Relaxed structures from a DFT study of a free-standing (001) film of 6 cation layers cut from tetragonal (P42/nmc) Hf0.5Zr0.5O2; indexed on a 3.6 × 3.6 × 5.2 Å cell, Hf and Zr in alternate planes, with 1 × (O added as a peroxide) on each face per 26 Å² cell

They can include metastable forms, forms that only their symmetry keeps from distorting, and reference structures, such as a clean host or a free molecule. Many lattices were held, and may come from another functional. Learned potentials proposed many of the starting structures, and made any amorphous part.

A film (6 Hf, 26 O and 6 Zr atoms), relaxed in r2SCAN+rVV10:
38
Lattice="5.0628 0 0 0 5.0632 0 0 0 29.4" pbc="T T F"
O 4.33 4.2 7.005
O 3.266 3.142 7.063
O 1.231 1.304 7.3
Zr 2.553 5.024 7.98
Hf 5.026 2.543 8.256
O 1.16 4.04 8.989
O 3.671 1.194 9.162
O 3.772 3.742 9.644
O 0.985 1.643 9.968
Hf 4.98 5.06 10.626
Zr 2.555 2.572 10.858
O 1.57 4.301 11.518
O 3.949 1.311 11.872
O 3.974 3.848 12.235
O 1.557 1.791 12.636
Zr 2.595 0.03 13.239
Hf 4.978 2.565 13.536
O 0.951 4.3 14.139
O 3.643 1.302 14.545
O 3.643 3.834 14.855
O 0.951 1.769 15.261
Hf 4.979 0.033 15.864
Zr 2.595 2.562 16.161
O 1.557 4.324 16.764
O 3.975 1.317 17.165
O 3.949 3.843 17.528
O 1.571 1.77 17.882
Zr 2.555 0.042 18.542
Hf 4.98 2.53 18.774
O 0.985 4.175 19.432
O 3.774 1.211 19.756
O 3.672 3.726 20.238
O 1.162 1.508 20.411
Hf 5.028 0.012 21.144
Zr 2.555 2.493 21.42
O 1.232 3.837 22.1
O 3.269 0.611 22.338
O 4.332 1.67 22.395
